Task: estimate the PET-MAD-S 1.6 (machine-learned potential) result for Ta2TiCN2 in P-6m2.
Answer: C44 120.7 GPa, ν (Hill average) 0.231, v_L (polycrystal) 6.372 km s⁻¹, polycrystalline shear wave velocity 3.768 km s⁻¹ and Debye temperature derived from elastic moduli 565.7 K

Q: What does SCAN give for NiLuSb in F-43m (at the lattice parameters of TiNiSb)?
A: The net spin moment is 0.00 μB/atom.

Q: What does PET-OMAD-S (machine-learned potential) give for GaScN2 in Cm?
A: The Debye temperature derived from elastic moduli is 500.7 K.

Q: What does r2SCAN meta-GGA give for InGaNSb in R3m?
A: The density of states within about 0.2 eV of the Fermi energy is 0.149 states/eV per atom.

Task: estimate the DFT (PBEsol) result for TiSiC2 in P3m1 (-2% axial strain in the [0001] direction).
Answer: mean atomic volume 11.4 Å³ per atom

Task: estimate the WC result for LuAu2 in I4/mmm.
Answer: density of states within about 0.2 eV of the Fermi energy 0.319 states/eV per atom and Fermi velocity averaged over the Fermi surface 7.079 10⁵ m/s

Q: What does r2SCAN meta-GGA give for ZrHf2CN2 in P-3m1?
A: The mean atomic volume is 12.1 Å³ per atom.

Q: What does r2SCAN meta-GGA give for Ba2CaN2 in I4/mmm?
A: The mean atomic volume is 25.9 Å³ per atom.